Task: estimate the DFT (PBEsol) result for the band of the bend of CH bonded to two C and Ir (mixed with the rock of CH2 bonded to two C; the 7th highest in wavenumber of 8 such; one mode per cell) at the reacting site after the step O-H* + Ir(EtCp)(cod) → O-Ir(cod)* + EtCpH (cod = 1,5-cyclooctadiene) on low-cristobalite SiO2(101) (single-silanol coverage: 4.9 nm⁻²) (1.6 nm² cell) (remark: such values missed their lab check in r2SCAN+rVV10; another conformer than in r2SCAN+rVV10; the product may have lower forms).
Answer: band position (harmonic approximation) 888 1/cm